When NiPd2S2 (space group Ibam) is calculated with HSE06 hybrid DFT, the computed E<sub>gap</sub> is 0.00 eV.
When TlPbErCl6 (space group P-31c) is calculated with HSE06 hybrid DFT (remark: 4f levels left out), the computed E<sub>gap</sub> is 4.98 eV.
We ran HSE06 hybrid DFT on trigonal ThInRbCl<sub>6</sub> (space group P-31c, No. 163) and found that its computed E<sub>gap</sub> is 4.19 eV.
When cubic Ga<sub>6</sub>CrAm<sub>2</sub> (space group Fm-3m, No. 225) is calculated with r2SCAN meta-GGA, the computed E<sub>gap</sub> is 0.00 eV.
We ran HSE06 hybrid DFT on hexagonal Cs<sub>3</sub>Te<sub>2</sub>S (space group P-62m, No. 189) and found that its computed E<sub>gap</sub> is 1.37 eV.
When rhombohedral Tl$_{2}$Zn$_{3}$TcF$_{12}$ (space group #166) is calculated with HSE06 hybrid DFT, the computed E<sub>gap</sub> is 4.39 eV.
We ran HSE06 hybrid DFT on monoclinic C<sub>4</sub>H<sub>6</sub>N<sub>4</sub>O (space group P2<sub>1</sub>/c, No. 14) and found that its computed E<sub>gap</sub> is 4.99 eV.
We ran r2SCAN+rVV10 on triclinic MgP<sub>4</sub>O<sub>6</sub>Cl<sub>10</sub> (space group P-1, No. 2) and found that its computed E<sub>gap</sub> is 4.34 eV.
We ran r2SCAN+U on monoclinic TiInTlF<sub>6</sub> (space group Cm, No. 8) and found that its computed E<sub>gap</sub> is 2.75 eV.
When monoclinic Cs$_{2}$Rb$_{3}$KF$_{6}$ (space group #12) is calculated with HSE06 hybrid DFT, the computed E<sub>gap</sub> is 7.44 eV.
We ran HSE06 hybrid DFT on orthorhombic MgYRbTe<sub>3</sub> (space group Cmcm, No. 63) and found that its computed E<sub>gap</sub> is 2.39 eV.
When monoclinic SiO<sub>2</sub> (space group Cm, No. 8) is calculated with HSE06 hybrid DFT, the computed E<sub>gap</sub> is 7.41 eV. As measured, SiO2 (phase not stated) has a band gap of 9.0 eV (indirect).